{"compound": "PdTaNbS6", "system": "sheet", "method": "PET-OMAD-S (machine-learned potential)", "mixing energy relative to isostructural PdNb2S6 and PdTa2S6 sheets [meV atom⁻¹]": -0.850}